* Ni substituting for Ru at the Σ9 (221)[1-10] symmetric tilt grain boundary in CsCl-type RuAl, on the Ru site under the strongest compression, 1 solute/0.80 nm²: DFT-r2SCAN (remark: not checked against measurements) E_seg relative to a substitutional site in bulk RuAl (negative if bound) 0.01 eV
* P on the Ru site at the coincidence interface between RuAl(110) and N-terminated TiN(111), 1 solute per 1.64 nm², 13:21 surface unit cell match, twist angle 11.3°, TiN strain 1.7% and -1.2%: DFT-PBEsol (remark: not checked against measurements; an idealized interface, with no sites tried inside the TiN) energy of the solute at its most stable segregation site minus that on a substitutional site in bulk RuAl -1.31 eV